Simulation summary

Crystal & System & Theory & Remark & Mean energy of the lowest Zr d resonance in the conduction band relative to the VBM [eV] & Bottom edge of the lowest conduction-band Zr d level, measured from the VBM [eV] & Upper band edge of the lowest Zr d-like conduction-band state above the valence band maximum [eV] & Occupancy of the lowest-energy Zr d-like state in the CB [%] & Fraction on Zr of the lowest Zr d level in the conduction band [%] \\
\hline
MgZnO$_{2}$ in space group Pmc2₁ doped to 1.3×10²¹ cm⁻³ with Zr on the Mg sublattice (6.25% of sites) & ordered alloy, periodic array of neutral dopants, at the undoped r2SCAN lattice, no spin-orbit coupling & TASK on r2SCAN geometries & not checked against measurements & 5.47 & 5.39 & 5.64 & 0.0 & 73 \\